Simulation summary

GLLB-SC gives cubic Rb2GeF6 (#225) (remark: doubtful: the pseudopotential, basis or grid may have caused an error) a harmonic average of the effective mass of holes over crystal directions of 1.121 m₀.